Simulation summary

Compound & System & Method & Remark & Result \\
\hline
amorphous indium zinc oxide with an atomic In:Zn ratio of 1:5 & Zn atom (bonded to 4 O; 3.15 Å from the defect) at an O vacancy (charge 0; the missing O was bonded to 1 In and 3 Zn; nearest metals Zn at 1.5 Å, Zn at 2.0 Å, Zn at 2.4 Å, In at 2.5 Å and Zn at 3.1 Å) & r2SCAN & such values missed their lab check; a learned potential made the glass & ⁶⁷Zn C_Q 32.8 MHz; asymmetry η_Q of the quadrupole coupling tensor 0.43 \\
amorphous gallium zinc oxide with an atomic Ga:Zn ratio of 1:2 & Zn atom (bonded to 3 O; to 4 O without the defect; 1.63 Å from the defect) at an O vacancy with one H 2.4 Å away (charge -1; as H on metal; the missing O was bonded to 1 Ga and 3 Zn; the metals nearest to the vacant site are Zn at 1.6 Å, Ga at 1.8 Å, Zn at 2.0 Å, Zn at 2.5 Å and Zn at 3.5 Å) & r2SCAN & such values missed their lab check; a learned potential made the glass; metals trap two of the electrons, and in HSE06 such forms are almost never as stable as charge +1 & ⁶⁷Zn C_Q -16.2 MHz; asymmetry η_Q of the quadrupole coupling tensor 0.74 \\
amorphous indium zinc oxide with an atomic In:Zn ratio of 1:1 & Zn atom (bonded to 4 O; 3.93 Å from the defect) at interstitial H (charge -1; as a hydroxyl; nearest metals Zn at 2.5 Å, In at 2.6 Å, In at 2.8 Å, Zn at 2.8 Å and In at 3.5 Å) & HSE06 on r2SCAN geometries & such values missed their lab check; a learned potential made the glass; it may ionize in a larger cell; metals trap two of the electrons, and in HSE06 such forms are almost never as stable as charge +1; includes a lasting rearrangement of the glass & ⁶⁷Zn C_Q 21.0 MHz \\
amorphous gallium zinc oxide with an atomic Ga:Zn ratio of 1:1 & Zn atom (bonded to 4 O; 2.89 Å from the defect) at interstitial H (charge -1; as a hydroxyl; nearest metals Ga at 2.3 Å, Zn at 2.4 Å, Zn at 2.6 Å, Zn at 2.7 Å and Zn at 2.9 Å) & LAK on r2SCAN geometries & such values missed their lab check; a learned potential made the glass; metals trap two of the electrons & ⁶⁷Zn C_Q 27.2 MHz \\